vapor-phase ligand metathesis of AlH(CH3)2 with SiH2I2 giving Al(CH3)2I and SiH3I / transition-state theory with Eckart tunneling on CCSD(T)//ωB97X-D3(BJ) (remark: not checked against measurements; overstated, as the saddle lies below the reactants; its basis overbinds saddles with such heavy atoms, so the barrier is probably too low) / log10(k_∞/cm³ molecule⁻¹ s⁻¹) at 100 °C -15.1 / log10(k_∞/cm³ molecule⁻¹ s⁻¹) at 200 °C -15.1 / log10(k_∞/cm³ molecule⁻¹ s⁻¹) at 300 °C -15.0 / log10(k_∞/cm³ molecule⁻¹ s⁻¹) at 400 °C -14.9
reaction Ru(CH3C(CH)C(CH2)CH3)* → Ru* + CH3C(CH)C(CH2)CH3* on Ru/Si-terminated CsCl-type RuSi(110) / optB88-vdW//rev-vdW-DF2 (remark: this method puts whole depositions too far uphill) / energy change of the surface reaction, each species adsorbed on its own 0.90 eV
clean TiN (100) facet, reaction [C2H6N]* + Mo(PhEt)2 → [C2H6N]Mo(PhEt)* + PhEt (Mo(PhEt)2 = bis(ethylbenzene)molybdenum) at a full inhibitor layer of bis(dimethylamino)dimethylsilane (bound by SiMe2(NMe2)2 → SiC4H12N* + C2H6N*; 1.1 per nm²), less one molecule per cell,, 1.78 nm² cell / rev-vdW-DF2//r²SCAN+rVV10 (remark: not checked against measurements; a structure isn't fully relaxed; from a constrained structure, not a true saddle; its electronic state is in doubt; the true top may be higher) / ΔE_TS (vs. separated reactants) 1.47 eV
splitting of CH3C(O)2CHC(CH3)O* into co-products CH3C(CH)O* and CH3C(O)O* on the (111) face of iridium / harmonic transition-state theory on optB88-vdW//rev-vdW-DF2 (remark: the same calculation in rev-vdW-DF2 missed its lab check on barriers) / log10 k_f(200 °C) in s⁻¹ 11.7 / log10 k_f(300 °C) in s⁻¹ 12.0 / log10 k_f(400 °C) in s⁻¹ 12.2 / base-10 logarithm of the per-site reverse rate constant in s⁻¹ at 300 °C and unit coverages -0.6
aluminum arsenide, Al-site Si, charge +1, no free-carrier scattering, 1e20 defects/cm³ / r²SCAN + T-matrix and Boltzmann transport (remark: this method missed its lab check on dopants that give free carriers; the defect's scattering is probably a little low) / relative lowering of the 300 K lattice thermal conductivity 25 % / 1/κ_defective − 1/κ_pristine at 300 K 3.3 m K/kW
gaseous VO2F, name: fluorodioxovanadium / ωB97X-D3(BJ) / zero-point vibrational energy (ZPVE) 0.233 eV
Zr on Mo's site beside a vacancy of Se in free-standing monolayer 2H-MoSe2 / r²SCAN+rVV10 + spin-orbit coupling (remark: such values missed their lab check) / E(+/0) - E_VBM -0.27 eV / E_CBM - E(+/0) 1.73 eV / (+1/0) charge transition level relative to the vacuum level -5.75 eV
gaseous TiCl3(acac), name: (acetylacetonato)trichlorotitanium / binary-encounter-Bethe (BEB) theory on Hartree-Fock orbitals with an ωB97M-V threshold (remark: not checked against measurements; Hartree-Fock's electronic state may differ from DFT's) / Maxwellian electron-impact ionization rate coefficient at T_e = 2 eV 3.9e-16 m³/s / Maxwellian electron-impact ionization rate coefficient at T_e = 3 eV 3.7e-15 m³/s / Maxwellian electron-impact ionization rate coefficient at T_e = 5 eV 2.7e-14 m³/s / Maxwellian electron-impact ionization rate coefficient at T_e = 10 eV 1.6e-13 m³/s
zirconia (Pca21, no. 29), Ag interstitial / DD-RSH-CAM / nearest-neighbour Ag–O distance, charge state +3 1.92 angstrom / nearest-neighbour Ag–O distance, charge state +2 2.01 angstrom / nearest-neighbour Ag–O distance, charge state +1 2.12 angstrom / nearest-neighbour Ag–O distance, charge state -1 2.26 angstrom
InAuSr (Pnma, no. 62), r2SCAN structure, axes b < a < c / r²SCAN + spin-orbit coupling + Boltzmann transport with a constant mean free path (remark: not checked against measurements) / transverse orbital magnetoresistance ratio averaged over three axes for field times mean free path of 100 T nm 2.6 % / transverse orbital magnetoresistance ratio averaged over three axes for field times mean free path of 1000 T nm 63 % / longitudinal Lorentz-force magnetoresistance Δρ/ρ_0 (three-axis mean, B × mean free path = 100 T nm) 0.97 % / longitudinal Lorentz-force magnetoresistance Δρ/ρ_0 (three-axis mean, B × mean free path = 1000 T nm) 19 %
zircon-type hafnium silicate, defect pair of an O monovacancy and an O monovacancy, charge +1, spin 1/2, about C2v symmetry, nucleus: Hf with 7 O at 2.03 to 2.25 Å, 3.67 Å from the atom with the most spin, mean of 2 alike / HSE06 hybrid DFT / integrated spin magnetization in the atom's Voronoi volume 0.100 electrons / PAW-sphere s spin population of the atom 0.001 electrons / local p-channel spin population (PAW-sphere projection) 0.003 electrons / d-orbital spin population in the atom's PAW sphere 0.042 electrons
an SnS-type monolayer of GeSe, at +2% strain along the zigzag axis with the other axis held, uniform polarization reversal at fixed lattice, s is the path length over all atoms / r²SCAN+rVV10 (remark: not checked against measurements) / energy change from the start of the path to s = 0.18 Å 54.6 meV per 4-atom cell / energy change from the start of the path to s = 0.41 Å 268.1 meV per 4-atom cell / energy change from the start of the path to s = 0.62 Å 373.0 meV per 4-atom cell / energy change from the start of the path to s = 0.91 Å 258.0 meV per 4-atom cell / energy change from the start of the path to s = 1.13 Å 210.2 meV per 4-atom cell
Ni2Al3 (P-3m1), H migration by the interstitial mechanism, no tunneling, in the fastest direction, nearly isotropic / RPBE + harmonic transition-state theory on rescaled r²SCAN geometries and vibrations (remark: not checked against measurements) / log₁₀[D(100 °C)/(m² s⁻¹)] -13.6 / log₁₀[D(400 °C)/(m² s⁻¹)] -10.2 / log₁₀[D(800 °C)/(m² s⁻¹)] -8.6 / activation energy for diffusion from the Arrhenius slope at 400 °C 0.56 eV / log10 D_0 (D_0 in m²/s, T = 400 °C) -6.0
non-crystalline In–Ga–Zn oxide with [In]:[Ga]:[Zn] = 2:1:2, In atom (bonded to 5 O at 2.07 to 2.51 Å), defect-free, quenched sample 3 / HSE06 on r²SCAN geometries (remark: such values missed their lab check, which had only other elements; a learned potential made the glass; the sign means little, as η is near 1) / ¹¹⁵In NQCC (C_Q) -230 MHz
CH2NH adsorbed on the (100) facet of RuAl with Al as the terminating layer / RPBE//rev-vdW-DF2 (remark: the same calculation in rev-vdW-DF2 missed its lab check on binding energies) / harmonic-oscillator adsorption free energy at 10 Pa, 200 °C 0.14 eV / harmonic-oscillator adsorption free energy at 10 Pa, 300 °C 0.41 eV / harmonic-oscillator adsorption free energy at 10 Pa, 400 °C 0.67 eV
niobium tetratelluride (P4/mcc, no. 124), r2SCAN structure / DFT (PBEsol) (remark: without dispersion, so weakly bound layers or chains may lie too far apart) / ρλ along the a axis at constant λ 76.3 ×10⁻¹⁶ Ω m² / (ρ₀λ)_c, constant mean free path 22.7 ×10⁻¹⁶ Ω m² / ρ_0λ from the directionally averaged conductivity in the constant-mean-free-path approximation 42.6 ×10⁻¹⁶ Ω m²
gas-phase ion-pair formation e⁻ + WOCl4(OMe2) → WOCl4⁻ + Me2O⁺ + e⁻ / B2GP-PLYP-D3(BJ)//ωB97X-D3(BJ) (remark: not checked against measurements) / minimum energy thermochemically required for the reaction at 0 K 7.12 eV
isolated neutral Ge–Y atom pair, lowest electronic state found, head-on collision, by centre-of-mass energy / scalar-relativistic LDA (remark: not checked against measurements) / classical turning point at 1000 eV 0.613 angstrom / classical turning point at 3000 eV 0.432 angstrom
MoSi2, step along [1-11] on the (110) surface, C11b structure, unreconstructed, one layer high, from the vicinal (4 3 -1) surface with terraces 13.7 Å wide, third lowest-energy edge termination in PBEsol at midway chemical potentials, whose least coordinated atom is Mo with 5 neighbours, with 1 fewer Si atom per period than the crystal and its terraces would have / r²SCAN+rVV10 on rescaled PBEsol geometries (remark: this method missed its lab check) / step energy per repeat unit at the midpoint of the pure-element chemical potential limits 1536 meV / step formation energy β per unit length (chemical potentials halfway between the elemental limits) 340.3 meV/Å / E_step per period (Mo-rich, μ_Mo = μ of pure Mo) 1169 meV / E_step per period (Si-rich, μ_Si = μ of pure Si) 1903 meV
H–Si(100)(2×1) with one Si–H bond per dimer atom, surface Si atom (bonded to H and 2 Si, and to Sn of the adsorbate; level with the adsorbate-free surface's top heavy atom) beside reacted SnCl4 (split into Cl3Sn (on Si) and Cl (on Si)), coverage 0.85 per nm² / r²SCAN on r²SCAN+rVV10 geometries (remark: other products may be lower) / ground-state Bader charge of Si 0.45 e / final-state partial charge on Si from Bader analysis, including the charge of the core hole -0.54 e
initially bare β-Si3N4(10-10), after replacing 6.0 N per nm² by 3 F each, reaction N(surface) + 3 HF(g) → 3 F(surface) + NH3(g), 1.32 nm² cell / HSE06//r²SCAN+rVV10 (remark: not checked against measurements; a rebuilt layer, which a real surface needn't reach) / coverage-averaged reaction energy, 0 → this coverage -4.93 eV / mean reaction energy between 4.5 nm⁻² and this coverage -2.77 eV
the gas-phase reaction Zn(NMe2)(OiPr) → Zn(OiPr) + NMe2 / a collision-limit estimate on PBE0-D3(BJ) (remark: not checked against measurements) / upper bound on log10(k∞/s⁻¹) at 200 °C -10.3 / upper bound on log10(k∞/s⁻¹) at 300 °C -5.2 / upper bound on log10(k∞/s⁻¹) at 400 °C -1.6
CH3CH2CHC adsorbed on Sc/Si-terminated ScSi(010) (axes c < a < b) / optB88-vdW//rev-vdW-DF2 (remark: the same calculation in rev-vdW-DF2 missed its lab check; the program warned about an electronic state) / formation energy relative to CH4(g) and H2(g) 3.33 eV
the gas-phase dissociative ionization e⁻ + Sn(NEtMe)2 → Sn(NEtMe) + NEtMe⁺ (rearranged) + 2 e⁻ / ωB97M-V//ωB97X-D3(BJ) (remark: not checked against measurements) / minimum energy thermochemically required for the reaction at 0 K 7.73 eV